Computed values

Task: estimate the r2SCAN+rVV10 result for SmAlSF4 in P-42m (remark: 4f moments left out).
Answer: magnetic moment per atom 0.0 μB per atom

Q: What does DFT-r2SCAN give for Ti2GaN in P6_3/mmc?
A: The atomic volume is 13 Å³/atom.